LaB3O6 [C2] was studied in LAK, where its theoretical band gap equals 5.4 eV.